Simulation summary

r2SCAN gives Cr3Al in Pm-3n a R(450 nm) of 49 %, a R(550 nm) of 49 %, a R(633 nm) of 48 % and a R(650 nm) of 48 %. r2SCAN gives Y₄Rh₉Ga₅ in R3̄m, #166 a R(450 nm) of 53 %, a R(550 nm) of 65 %, a R(633 nm) of 64 % and a R(650 nm) of 63 %.